First-principles data

| crystal | symmetry | case | theory | remark | surface energy [J/m2] |
|---|---|---|---|---|---|
| Ruddlesden-Popper Fe₂Sr₃O₆(001) slab | I4/mmm | - | r²SCAN+U | - | 0.75 |
| FeLi₄SbO₆(101̄) slab | C2 | - | r²SCAN+U | - | 0.95 |
| CdBa₂As₂(023) slab | Cmc2₁ | - | r²SCAN+rVV10 | may be polar | 0.73 |
| La5Ag3 | I4/mcm | (112) surface | r2SCAN | - | 0.79 |
| Ga₅MnV(210) slab | Cmmm | - | r2SCAN | perhaps lowered by a distortion | 1.21 |
| chalcopyrite AgInS2 | I-42d | (110) surface | r2SCAN | - | 0.45 |
| TaK₃Te₄(100) slab | I4̄3m | - | r²SCAN+rVV10 | - | 0.27 |
| BiAgCa(101̄2) slab | P6₃mc | - | r2SCAN | - | 0.65 |